Simulation summary

crystal; symmetry; system; functional; remark; result
gallium nitride (GaN); P63mc; (10-10) cleavage through a layer of substitutional Al on Ga sites, wurtzite-type, 1 Al per 4 planar primitive cells (1.51 at./nm²), electrically neutral cell, fracture through the 1.84 Å gap between atomic planes, Ga and N in the outermost layer of each face; DFT (r2SCAN); not checked against measurements; "segregation energy per Al atom from the bulk to the relaxed fracture surface (negative for an embrittler) -0.09 eV; change in relaxed work of separation ΔW_sep/W_sep,0 relative to the pure crystal -0.6 %; relaxed work of separation W_sep (both surfaces combined) 3.69 J/m^2"
copper (Cu); Fm-3m; (100) cleavage through a layer of substitutional Al on Cu sites, Al areal density 3.92 nm⁻², i.e. 1 per 4 in-plane primitive cells, uncharged cell, interlayer spacing 1.79 Å at the cut; DFT (r2SCAN); this method missed its lab check; "segregation energy per Al atom from the bulk to the relaxed fracture surface (negative for an embrittler) -0.09 eV; change in relaxed work of separation ΔW_sep/W_sep,0 relative to the pure crystal -1.7 %"